At the EAM (force field) level, Ta4MoWCo2 (space group P4/nmm, No. 129) (2/2 SL) shows a bulk elastic modulus of 169 GPa. According to DFT-PBE, Zr4H7O (space group P-43m) has a lattice parameter along the a axis of 4.871 angstrom, a theoretical density of 5.574 g/cm³, an average nearest-neighbor distance of 2.107 angstrom and an average bond length from Zr to its 8 closest atoms of 2.109 angstrom. According to DFT-r2SCAN, a nanosheet of MoSe2 (molybdenum diselenide) (two monolayers stacked with a 180° twist, selenium over hollow sites) has a calculated electronic band gap of 1.30 eV. At the DFT-PBE level, FeCoB2 (space group Pmn21, No. 31) shows a cell volume per atom of 7.9 Å^3/atom. At the DFT-PBE level, PtAu (space group P4/mmm, No. 123) (1/1 SL) shows a cell volume per atom of 16.7 Å^3/atom. According to r²SCAN+rVV10, a nanosheet of FeBr2 (ferrous bromide) has a D(E) averaged from about 0.2 eV below to about 0.2 eV above E_F of 0.839 states/eV per atom, a spin polarisation near the Fermi level of -100 % and a maximum site-projected spin moment of 3.580 Bohr magnetons. According to DFT-r2SCAN, BaPbHfSnO6 (space group P4mm) (1 + 1 superlattice) (remark: doubtful) has a hole effective mass m_h* harmonically averaged over directions of 1.707 m_e. According to MACE-MPA-0 (machine-learned potential), PtPdSi2 (space group Pmc21, No. 26) has a formation energy of -0.62 eV atom⁻¹. At the DFT-PBEsol level, CuAu-ordered Ga2PAs (space group P-4m2, No. 115) shows an electron band mass of 0.07 m_e. At the DFT-PBEsol level, TaVCN (space group Pmm2) (2 + 2 superlattice) shows a formation energy of -0.74 eV atom⁻¹. At the DFT-r2SCAN level, Ti2TaNbRu4 (space group P4/mmm, No. 123) shows a cell volume per atom of 15.1 Å^3/atom. At the DFT-PBEsol level, BaSrTi2O6 (space group P4/mmm) (1 + 1 superlattice) shows a cell volume per atom of 12.1 Å^3/atom. At the PBE+D3(BJ) level, a nanosheet of In2SeS (bilayer, parallel stacking, Se above a hollow site) (remark: doubtful) shows an EA of 4.85 eV. According to DFT-r2SCAN, CsRbCu2S4 (space group Amm2, No. 38) (1/1 SL) has an average bond length from Rb to its 8 closest atoms of 3.580 angstrom. According to PET-OMat-S (machine-learned potential), FeHgSb2 (space group P-3m1, No. 164) has a cell volume per atom of 22.3 Å^3/atom. At the PET-OMat-S (machine-learned potential) level, In2Al2SbAsP2 (space group Pmm2) (2 + 2 superlattice) shows a cell volume per atom of 26.3 Å^3/atom.